{"formula": "aqueous conversion of [Ce(C6H15NO3)(H2O)5]³⁺ (capped square antiprismatic, doublet, ligand bound by 3 alcohol OH and 1 amine N, protonated at coordinated alcohol O ×3) to [Ce(C6H15NO3)(H2O)6]³⁺ (bicapped square antiprismatic, doublet, ligand bound by 3 alcohol OH and 1 amine N, protonated at coordinated alcohol O ×3)", "case": "balanced by liquid water; ligand, in any protonation state: triethanolamine", "xc": "ωB97M-V/SMD//B3LYP-D4 with no outer waters", "remark": "not checked against measurements", "ΔG° at 25 °C [kJ mol⁻¹]": 14.8}
{"formula": "bare, unpassivated NiSi(010) (space group No. 62, Pnma setting, b shortest)", "case": "N atom (bonded to 2 C and Hf; one of 2 alike) of intact adsorbed Hf(NMe2)4, θ = 0.44 nm⁻²", "xc": "r²SCAN ΔSCF on r²SCAN+rVV10 geometries", "remark": "its lab check passed, but had no case like this; the thin slab distorts; the surface is metastable, as it has a lower form; partly dissociated, with a bond stretched by over 18%", "E_B(N 1s) (E_F = 0, calibrated to one experimental line) [eV]": 398.02}
{"formula": "Ru(10-10) with 1.1 F per nm² on its terrace", "case": "etch step *RuO3 + *F → RuO3F(g) (the Ru is an adatom, and takes F from the terrace), 0.92 nm² cell", "xc": "r²SCAN+rVV10", "remark": "not checked against measurements; its electronic state is in doubt; r2SCAN+rVV10's magnetism here may be an artefact", "barrier for the reverse step, starting from the adsorbed products [eV]": 0.29}
{"formula": "reaction H2* → 2 H* on Ru/Si-terminated CsCl-type RuSi(110) precovered with 14.4 Si per nm²", "case": "0.97 nm² surface supercell", "xc": "r²SCAN+rVV10//rev-vdW-DF2", "remark": "not checked against measurements; the surface itself rearranges", "reaction energy at infinite separation of the adsorbed species [eV]": -0.41}
{"formula": "7.6×10²⁰ cm⁻³ Mg-doped SiC (polytype 3C, F-43m, C-site dopant fraction 1.56%)", "case": "non-SOC calculation, ordered array of charge-neutral dopants, undoped r2SCAN cell parameters, dopant point group 3m", "xc": "LAK on r²SCAN geometries", "remark": "not checked against measurements; another form is close in energy, and other methods may prefer it", "calculated average in-gap impurity band energy relative to the VBM [eV]": 1.44, "calculated lower edge of the in-gap impurity band relative to the VBM [eV]": 1.20, "calculated upper edge of the dopant-induced band in the gap with respect to the valence-band maximum [eV]": 1.64, "proportion of in-gap impurity band states occupied by electrons [%]": 100, "degree of localisation on Mg of the impurity band in the gap [%]": 4, "contribution of the atoms neighboring Mg to the in-gap impurity band [%]": 41}
{"formula": "alpha-Al2O3", "case": "nearest-neighbor C_{O}–Cl_{O} pair, charge 0, spin 1/2, about C1 symmetry, nucleus: Cl with 4 Al at 2.15 to 2.28 Å, part of the defect, 2.62 Å from the atom with the most spin", "xc": "PBEsol on HSE06 geometries", "remark": "the isotropic part lacks core polarization; in a test radical the isotropic part was over 25% off the all-electron value", "³⁵Cl isotropic hyperfine coupling constant [MHz]": 55.8, "b(³⁵Cl) (with A∥ = a + 2b) [MHz]": 8.20}
{"formula": "bare 4H-SiC(11-20)", "case": "C atom (bonded to 3 H and C; one of 2 alike) of intact adsorbed acetylacetone (enol), coverage 0.93 per nm²", "xc": "PBEsol ΔSCF on r²SCAN+rVV10 geometries", "remark": "not checked against measurements; at best metastable, as a reacted form is lower", "C 1s binding energy shift referenced to gas-phase 2,4-pentanedione (C bonded to 3 H and C), mean over 2 such atoms [eV]": -1.50}
{"formula": "Si(001)–Al2O3 interface", "case": "O atom (bonded to 3 Al at 1.87 to 1.90 Å; 5.0 Å from the defect's centre; 4.5 Å into the amorphous Al2O3 from the other interface) at an O vacancy (charge +2; 6.7 Å into the amorphous Al2O3 from the interface) in a stack", "xc": "HSE06 ΔSCF", "remark": "atoms' shifts narrowly missed their lab check; one small model of the interface; includes a wider rearrangement of the stack; atoms move off their sites", "O 1s binding energy shift with respect to the same atom without the defect [eV]": 2.43}
{"formula": "the reaction Mo((CH3)3CN)2(N(CH3)2)2* → Mo((CH3)3CN)2(N(CH3)2)* + N(CH3)2* on Si-terminated tetragonal MoSi2(112) precovered with 2.4 N(CH3)2 per nm²", "case": "1.65 nm² cell", "xc": "r²SCAN+rVV10//rev-vdW-DF2", "remark": "the same calculation in rev-vdW-DF2 missed its lab check on clean surfaces' barriers; the surface itself rearranges; the layer rearranges into a higher form than its reference, and a lower one may exist; the clean surface was searched harder than the layer; it binds differently on the clean surface", "transition-state destabilization relative to the clean surface, both energies referenced to the gas (positive = less stable) [eV]": 1.41}
{"formula": "heterobilayer of ZrSSe over ZrS2, stacked AbC CaB, with atomic planes S, Zr, Se from the bottom up in the upper layer", "case": "bottom-up stacking notation, uppercase anions, strained into a commensurate 1×1 cell", "xc": "HSE06-D3(BJ) on r²SCAN+rVV10 geometries", "remark": "not checked against measurements; sensitive to the layer spacing, which this method didn't relax", "total energy referenced to the AbC AbC stacking order [meV per unit cell]": 116.49}
{"formula": "amorphous InGaZnO4 slab bearing 6.9 OH per square nanometer of surface", "case": "band of the O-H stretch of weakly hydrogen-bonded OH bonded to two Zn (one mode per cell) at the reacting site before the step O-SiH3* + H2O → O-SiH2(OH)* + H2 (earlier: SiH3(NiPr2) binds at O-H and loses NiPr2 as HNiPr2), 1.2 nm² supercell", "xc": "r²SCAN+rVV10", "remark": "such values missed their lab check in r2SCAN+rVV10; one small patch, and a learned potential made the glass", "harmonic vibrational wavenumber ν̃ [cm-1]": 3694, "ν̃_harm with H replaced by ²H [cm-1]": 2689}
{"formula": "zinc-blende GaAs", "sg": "F-43m", "case": "N on As's site next to a vacancy of As, net spin 1 μB at charge 0 and 0 μB at charge -1, in a metastable form at charge 0", "xc": "DFT-HSE06", "remark": "one charge is never the lowest (negative U); one vibration describes it poorly; such barriers missed their lab check, and real ones can be far lower", "classical thermal barrier for electron capture from the 1D configuration-coordinate model, starting charge state 0 [eV]": 0.02}